Compound; Symmetry; Case; Functional; Formation energy [eV per atom]
NbS2; -; sheet; r2SCAN+rVV10; -1.2
As3 Ga2 In4 Sb3; P-4m2; (1,1) superlattice; DFT (LDA); -0.1